Computed values

Formula & Symmetry & experiment & Method & Remark & ΔE$_{f}$ [eV atom⁻¹] \\
\hline
Nb$_{4}$TiSe$_{8}$Te$_{2}$ & P3m1 & - & rev-vdW-DF2 & - & -0.8 \\
Ir$_{4}$Pt$_{6}$Ni$_{2}$CuAu$_{3}$ & P1 & - & r2SCAN & doubtful: it includes the strain energy of another functional's geometry & 0.1 \\
Ag$_{2}$In$_{2}$STe$_{3}$ & C2 & - & HSE06 & - & -0.4 \\
PdTe & F-43m & PdTe (P63/mmc): formation enthalpy = -39 kJ/mol (298 K) & r²SCAN-L & - & -0.1 \\
CaRuIn & Pnma & - & PBEsol & - & 0.0 \\
Ti$_{5}$Mo$_{3}$ & P4/mmm & - & PET-OMat-S (machine-learned potential) & - & -0.1 \\
ZrPt5Cu2 & I4/mmm & - & r2SCAN & - & -0.6 \\
SnGe$_{4}$C & P3m1 & - & WC & doubtful: it includes the strain energy of another functional's geometry & 0.5 \\
Si$_{7}$Ge$_{5}$ & Cm & - & r²SCAN+rVV10 & doubtful: it includes the strain energy of another functional's geometry & 0.4 \\
LiAg$_{2}$TaSe$_{4}$ & I-4 & - & r2SCAN & - & -0.7 \\
Sr$_{2}$AgO$_{2}$Cl & R-3m & - & HSE06 & doubtful: it includes the strain energy of another functional's geometry & -2.2 \\
Sc2CoGaGe & C2/m & - & SevenNet-l3i5 (machine-learned potential) & - & -0.7 \\